{"compound": "HO-Si(NH)-S-Si-OH dimer configuration", "method": "PBE", "energy cost of strain and steric crowding [eV per dimer]": 0.89, "IP [eV]": 4.69}
{"compound": "H3C–Si(NH)–O–Si–H dimers", "method": "PBE", "energy cost of strain and steric crowding [eV per dimer]": 1.08}
{"compound": "H–Si(O)–NH–Si–CH3 dimers at +1% strain", "method": "PBE", "energy cost of strain and steric crowding [eV per dimer]": 0.93, "IP [eV]": 3.83}
{"compound": "O-bridged dimer of Cl-terminated Si (left) and H-terminated Si(O) (right)", "method": "PBE", "energy cost of strain and steric crowding [eV per dimer]": 0.82}
{"compound": "dimerized Si surface functionalized as HO–Si–Si–CN", "method": "PBE", "energy cost of strain and steric crowding [eV per dimer]": -0.07, "IP [eV]": 6.27}
{"compound": "H2N–Si–Si(O)–F dimers at +0.5% strain", "method": "PBE", "energy cost of strain and steric crowding [eV per dimer]": 0.85}
{"compound": "Si(NH)–O–Si dimer terminated by H on the left and CH₃ on the right", "method": "PBE", "energy cost of strain and steric crowding [eV per dimer]": 1.14, "IP [eV]": 4.19}
{"compound": "HO-Si-Si(O)-Cl dimer structure (ε = +0.5%)", "method": "PBE", "energy cost of strain and steric crowding [eV per dimer]": 0.95, "IP [eV]": 5.07}
{"compound": "Si(O)(O)–Si dimer terminated by H₃CO (left) and F (right) at a strain of −1%", "method": "PBE", "energy cost of strain and steric crowding [eV per dimer]": 0.86, "IP [eV]": 4.65}
{"compound": "CH₂-bridged Si dimer with H on the left atom and SH on the right at +1% applied strain", "method": "PBE", "energy cost of strain and steric crowding [eV per dimer]": 0.29, "IP [eV]": 4.46}
{"compound": "HO-Si-Si-NH₂ dimer structure (ε = −1%)", "method": "PBE", "energy cost of strain and steric crowding [eV per dimer]": 0.05}
{"compound": "H-Si(NH)-O-Si(O)-OH surface dimer strained by +0.5%", "method": "PBE", "energy cost of strain and steric crowding [eV per dimer]": 1.36, "IP [eV]": 4.16}